DFT results

With r²SCAN+rVV10, we obtain for an In atom (in C2H6In; bonded to 2 C, and to 3 Cu of the surface) of the adsorbed product of the step InMe3 → InMe2* + Me* on pristine copper (111) substrate (surface concentration Γ = 1.14 nm⁻²) (remark: the product may have lower forms) a shortest In–C bond length of 2.18 Å, a distance from In to its farthest bonded C neighbor of 2.19 Å, a distance from In to the nearest surface Cu atom of 2.65 Å, a largest In(adsorbate)–Cu(surface) bond distance of 2.84 Å and a height z (z = 0 at the top heavy atom of the adsorbate-free surface) of 2.3 Å.
Calculations on an In atom (in C2H6In; bonded to 2 C, and to 2 O of the surface) of the adsorbed product of the step O-H* + InMe3 → O-InMe2* + CH4 on hydroxylated rutile SnO2(110), with 4.7 terminal OH and 4.7 bridging OH per nm² (coverage 0.78 per nm²) with r²SCAN+rVV10 (remark: the product may have lower forms) yield a shortest In–C bond length of 2.15 Å, a distance from In to its farthest bonded C neighbor of 2.16 Å, a distance from In to the nearest surface O atom of 2.17 Å, a largest In(adsorbate)–O(surface) bond distance of 2.25 Å and a height z (z = 0 at the top heavy atom of the adsorbate-free surface) of 1.2 Å.